First-principles data

Calculations on CaYAgTe2Se (Cmcm, no. 63) with r²SCAN+rVV10 yield a field gradient Vzz (Y) of 1.91 ×10²¹ V/m², a field gradient's asymmetry (Y) of 0.85, a field gradient Vzz (Te) of 14.1 ×10²¹ V/m², a field gradient's asymmetry (Te) of 0.02, a field gradient Vzz (Se) of -8.39 ×10²¹ V/m² and a field gradient's asymmetry (Se) of 0.52.
With r²SCAN, we obtain for Sc2Zr3Ru2 (C2/m, no. 12) a field gradient Vzz (Sc) of 2.26 ×10²¹ V/m², a field gradient's asymmetry (Sc) of 0.23, a quadrupole coupling size (Sc) of 12.0 MHz, a highest NQR line (Sc) of 2.56 MHz, a field gradient Vzz (Ru) of -4.22 ×10²¹ V/m² and a field gradient's asymmetry (Ru) of 0.67.